First-principles data

r2SCAN+rVV10 gives Li$_3$GeTeSe$_2$ (space group P2$_1$/c, No. 14) a volume of 23 Å³ per atom.